{"compound": "Fm-3m TbAs(100) on Pm-3n Mo3Ga(110)", "method": "r²SCAN+rVV10", "work of separation per unit area [J m⁻²]": 2.64, "shortest interatomic distance across the interface [Å]": 2.47, "contact potential difference V_CPD [eV]": 0.0502}
{"compound": "Tl(0001) [P6_3/mmc]/TaN(100) [Fm-3m] interface", "method": "r²SCAN+rVV10", "work of separation per unit area [J m⁻²]": 1.11, "shortest interatomic distance across the interface [Å]": 3.04, "contact potential difference V_CPD [eV]": 0.580}
{"compound": "ZrSi2(010) [Cmcm]/Ba4As2O(001) [I4/mmm] contact", "method": "r²SCAN+rVV10 with HSE06 band edges", "remark": "this method failed a lab check: a barrier's change between two metals on one substrate", "Schottky barrier Φn [eV]": 0.0460, "Schottky barrier Φp [eV]": 1.09}
{"compound": "P4/mmm NbIr(101) on Pm-3n V3Si(100)", "method": "r²SCAN+rVV10", "work of separation per unit area [J m⁻²]": 4.74, "shortest interatomic distance across the interface [Å]": 2.47, "contact potential difference V_CPD [eV]": 0.0699}
{"compound": "BaCu2O2(001) [I4_1/amd]/BaMgF4(010) [Cmc2_1] interface", "method": "r²SCAN+rVV10", "work of separation per unit area [J m⁻²]": 0.798, "shortest interatomic distance across the interface [Å]": 2.52, "dipole potential step across the interface [eV]": -0.949}
{"compound": "Re(0001) on ZrO2(001) (baddeleyite structure)", "method": "r²SCAN+rVV10", "remark": "this method failed a lab check: a work of adhesion's change between two substrates", "interface separation energy [J m⁻²]": 1.87, "Wad (capped at 2γ_metal) [J m⁻²]": 1.87, "Young contact angle θY [deg]": 115}
{"compound": "GaN/In0.125Al0.4375Ga0.4375N (substrate: GaN(0001))", "method": "HSE06 + spin-orbit coupling", "conduction band offset of In0.125Al0.4375Ga0.4375N with respect to GaN [eV]": 0.113, "calculated energy gap of GaN [eV]": 3.22, "calculated energy gap of In0.125Al0.4375Ga0.4375N [eV]": 3.55}
{"compound": "GeAsSe(001) [Pnna]/HfO2(110) [Fm-3m]", "method": "r²SCAN+rVV10 with HSE06 band edges", "valence band offset of GeAsSe with respect to HfO2 [eV]": 0.229, "conduction band offset of GeAsSe with respect to HfO2 [eV]": -2.93}
{"compound": "F-43m InSb(100) on Fm-3m NaI(100)", "method": "r²SCAN+rVV10 with HSE06 band edges", "valence band offset of InSb with respect to NaI [eV]": 2.61, "conduction band offset of InSb with respect to NaI [eV]": -1.77}
{"compound": "RbI(100) [Fm-3m]/Bi2Te2S(0001) [R-3m]", "method": "r²SCAN+rVV10 with HSE06 band edges", "valence band offset of RbI with respect to Bi2Te2S [eV]": -0.763, "conduction band offset of RbI with respect to Bi2Te2S [eV]": 3.61}
{"compound": "MgSc gate on a-Al2O3", "method": "r²SCAN", "remark": "a learned potential made the glass", "vacuum work function of the separated metal slab [eV]": 3.22, "unrelaxed interfacial separation energy per unit area [J m⁻²]": 2.50}
{"compound": "BaZnOS(010) [Cmcm]/BaSnO3(110) [Pm-3m] interface, lattice match 4", "method": "r²SCAN+rVV10", "work of separation per unit area [J m⁻²]": 0.712, "shortest interatomic distance across the interface [Å]": 1.97, "dipole potential step across the interface [eV]": -0.251}
{"compound": "Cd0.1875Mg0.8125Te/Hg0.6875Cd0.125Mg0.1875Te (substrate: CdTe(001))", "method": "HSE06 + spin-orbit coupling", "conduction band offset of Hg0.6875Cd0.125Mg0.1875Te with respect to Cd0.1875Mg0.8125Te [eV]": -1.39, "valence band offset of Cd0.1875Mg0.8125Te with respect to Hg0.6875Cd0.125Mg0.1875Te [eV]": -0.734, "calculated energy gap of Cd0.1875Mg0.8125Te [eV]": 2.54, "calculated energy gap of Hg0.6875Cd0.125Mg0.1875Te [eV]": 0.414}
{"compound": "I4/mmm WSi2(001) on Pnma Ca3AsN(001), fit 4", "method": "r²SCAN+rVV10", "remark": "this method failed a lab check: work of separation", "work of separation per unit area [J m⁻²]": 1.78}
{"compound": "HfO2(001) [P4_2/nmc]/Ba2ZnBi2(010) [Ibam] interface", "method": "r²SCAN+rVV10", "work of separation per unit area [J m⁻²]": 0.855, "shortest interatomic distance across the interface [Å]": 2.74, "dipole potential step across the interface [eV]": 1.46}
{"compound": "K3P(10-10) [P6_3/mmc]/Ta3N5(110) [Cmcm]", "method": "r²SCAN+rVV10 with HSE06 band edges", "valence band offset of K3P with respect to Ta3N5 [eV]": 1.45, "conduction band offset of K3P with respect to Ta3N5 [eV]": 0.0911}